Formula  Space group  Case  Method  Average volume per atom [Å³ per atom]
TaNbGe  Fmmm  +2% uniaxial strain along [001]  DFT (PBEsol)  17
ordered Ta0.5Nb0.5W3  P4/mmm  -  HSE06 hybrid DFT  16
Mg2Al2Te4Se  P-3m1  +1% uniaxial strain along [1-100]  PET-OMAD-S+D3(BJ) (machine-learned potential)  27
IrZn2  Fm-3m  -  AM05+SOC  16